formula, symmetry, system, theory, remark, surface energy σ [J m⁻²]
HfVGa, P4/nmm, "(100) facet, 3.7 Å film", PET-MAD-S 1.6 (machine-learned potential), -, 2.35
NiSiO3, C2/c, "(001) facet, 4.9 Å film", r²SCAN, "doubtful: the cells may differ in a second way, such as a distortion that only some of them made, so their differences needn't come from the stated change", 1.31